Computed values

Formula & System & Theory & Remark & Median permeation barrier over 5 cells (highest point on the lowest-barrier path through the glass, relative to the free gas) [eV] & ZPE-corrected E_a for permeation (energy maximum on the lowest-barrier route through the amorphous solid, relative to the free gaseous permeant, median of 5 cells) [eV] & Median diffusion barrier over 5 cells (highest point on the lowest-barrier path through the glass, relative to the lowest-energy site) [eV] & E_top − E_site for diffusion, ZPE included (highest point of the easiest path through the glass above the lowest-energy site, 5-cell median) [eV] \\
\hline
a-SiO2 & one CO2 molecule & r²SCAN+rVV10 & not checked against measurements; a learned potential made the glass & 0.56 & 0.60 & 1.02 & 1.05 \\